{"formula": "Ge(100)-(2×1), with one H on each dimer atom", "case": "etch step (*Ge)2(*GeH)GeBr + HBr(g) → (*Ge)(*GeH)GeBr2 + *GeH (HBr breaking the Ge-Ge back bond), 1.28 nm² cell", "xc": "r2SCAN+rVV10", "length of the new germanium–bromine bond in the reaction product [Å]": 2.36, "length of the new germanium–hydrogen bond in the reaction product [Å]": 1.54}